Computed values

PBEsol run on Pt2Ni5 (I4/mmm) finished: heat of formation = 0.0 eV atom⁻¹
PBEsol run on Pb5SnTe6 (C2/m), (010) surface, thickness t = 20.4 Å finished: calculated bandgap energy = 0.3 eV
PBEsol run on FeCo4Ni8 (C2/m) finished: heat of formation = 0.0 eV atom⁻¹
HSE06 run on Sc4Au3In (R-3m), (11-20) surface, thickness t = 7.2 Å finished: calculated bandgap energy = 0.0 eV
BEEF-vdW run on Ti2MnPt2PdAl2 (P-4m2), neutral Pt vacancy (next to 4 Al, 4 Mn and 4 Ti), 32-atom cell finished: density of states within about 0.4 eV of the Fermi energy = 0.573 states/eV per atom
HSE06 run on Hf2ZrO (Pnna) (remark: doubtful: it includes the strain energy of another functional's geometry) finished: heat of formation = -1.4 eV atom⁻¹
PBEsol run on Na2Ta2Se3Te (Cm) finished: V/N = 21 Å^3/atom
PBEsol run on Fe2PtCoNi5 (Cm) finished: density of states within about 0.4 eV of the Fermi energy = 1.047 states/eV per atom, spin polarization near EF = -53.57 %, maximum local spin moment = 2.793 μ_B, mixing enthalpy with respect to C2/m Fe2PtNi6 and C2/m Fe2PtCo6 = -1.114 meV per atom